First-principles data

| crystal | symmetry | system | method | remark | result |
|---|---|---|---|---|---|
| NbZr3O | No. 166 | - | GAM | - | near-Fermi-level density of states (DOS, window half-width ≈ 0.4 eV) 0.794 states/eV per atom |
| ZrHf3C2N2 | No. 160 | B_C (next to 3 Hf and 3 Zr), substitution level 1/8 | hybrid DFT (HSE06) | - | near-Fermi-level density of states (DOS, window half-width ≈ 0.4 eV) 0.185 states/eV per atom |
| brownmillerite-type AlMnCa2O5 | - | N_O (next to 2 Al), substitution level 1/20 | DFT-PBEsol | doubtful: it relaxed to a cell whose proportions differ from the given one's by over 8% | near-Fermi-level density of states (DOS, window half-width ≈ 0.4 eV) 0.097 states/eV per atom; spin polarisation in the vicinity of the Fermi level 62.79 %; net spin magnetic moment per cell 14.95 μB; largest single-site spin moment (m_max) 3.142 μB |
| In3Te4 | R-3m | Ti substituting for In (site 2 of 2), 1 in 12 | rVV10 | - | near-Fermi-level density of states (DOS, window half-width ≈ 0.4 eV) 0.390 states/eV per atom |
| Zr5GeSb3 | No. 193 | Ga_Ge, substitution level 1/4 | r2SCAN+SOC | - | near-Fermi-level density of states (DOS, window half-width ≈ 0.4 eV) 0.434 states/eV per atom |
| Pd4PtZr | No. 216 | - | DFT (r2SCAN) | - | near-Fermi-level density of states (DOS, window half-width ≈ 0.4 eV) 0.619 states/eV per atom; VRH shear modulus G 71.70 GPa; aggregate Young's modulus Y (VRH) 191.5 GPa; elastic stiffness constant C11 280.6 GPa; elastic stiffness constant C12 150.1 GPa; elastic stiffness constant C44 76.36 GPa |
| Al3Ga4Ba | No. 123 | - | MS-PBEl | - | near-Fermi-level density of states (DOS, window half-width ≈ 0.4 eV) 0.290 states/eV per atom |
| Cu3Pd13 | No. 38 | Pt_Pd (site 3 of 7), substitution level 1/26 | N12 | - | near-Fermi-level density of states (DOS, window half-width ≈ 0.4 eV) 1.425 states/eV per atom |
| cubic perovskite FeBaO3 | - | Cl_O, substitution level 1/24 | DFT (r2SCAN) | - | near-Fermi-level density of states (DOS, window half-width ≈ 0.4 eV) 0.110 states/eV per atom; spin polarisation in the vicinity of the Fermi level 42.02 %; net spin magnetic moment per cell 33 μB; largest single-site spin moment (m_max) 3.538 μB |
| RuNb3 | No. 225 | - | MS0 | - | near-Fermi-level density of states (DOS, window half-width ≈ 0.4 eV) 0.617 states/eV per atom |
| MgCa3Sr | No. 221 | In_Mg, substitution level 1/6 | DFT (r2SCAN) | - | near-Fermi-level density of states (DOS, window half-width ≈ 0.4 eV) 0.946 states/eV per atom |
| ZnHf4GeC2 | No. 187 | Ti_Hf (site 2 of 2), substitution level 1/16 | DFT (r2SCAN) | - | near-Fermi-level density of states (DOS, window half-width ≈ 0.4 eV) 0.391 states/eV per atom |
| Zr6MgN | No. 2 | Ti_Zr (14-fold site), substitution level 1/18 | HSE03+SOC | - | near-Fermi-level density of states (DOS, window half-width ≈ 0.4 eV) 0.745 states/eV per atom |
| Pb3Zr5 | No. 193 | Sn_Pb, substitution level 1/12 | DFT (r2SCAN) | - | near-Fermi-level density of states (DOS, window half-width ≈ 0.4 eV) 0.638 states/eV per atom |
| tantalum digermanide | No. 153 | Co_Ge, substitution level 1/18 | DFT (r2SCAN) | - | near-Fermi-level density of states (DOS, window half-width ≈ 0.4 eV) 0.312 states/eV per atom; spin polarisation in the vicinity of the Fermi level -9.36 %; net spin magnetic moment per cell 1.746 μB; largest single-site spin moment (m_max) 1.716 μB |
| MoVPtSe6 | - | neutral v_Se (next to 2 Mo and 1 Pt) in a sheet, calculated in a cell of 27 atoms | MS-PBEl | - | near-Fermi-level density of states (DOS, window half-width ≈ 0.4 eV) 0.431 states/eV per atom |